First-principles data

We ran DD-PBE0 on HSE06 geometries on Sn on As's site in zinc-blende GaAs (space group F-43m) (charge 0, spin 1/2, about C1 symmetry, nucleus: As with 4 Ga at 2.45 to 2.47 Å, 3.99 Å from the atom with the most spin) (remark: probably depends on the cell's size; sensitive to the k-mesh; the isotropic part lacks core polarization) and found that its ⁷⁵As isotropic hfcc is 10.3 MHz and its axial component T of the As-75 hyperfine tensor (A∥ = a_iso + 2T) is 16.5 MHz.